DFT results

Crystal & Case & Functional & Remark & ³¹P isotropic hyperfine interaction a$_{iso}$ [MHz] & Anisotropic part of the ³¹P hyperfine tensor, (A∥ − a$_{iso}$)/2 [MHz] \\
\hline
GaP & O substitutional on P (O$_\text{P}$), charge 0, spin 1/2, about C3v symmetry, nucleus: P with 4 Ga at 2.36 to 2.38 Å, 8.03 Å from the atom with the most spin, mean of 6 alike & r2SCAN on HSE06 geometries & the isotropic part lacks core polarization & 8.40 & 0.81 \\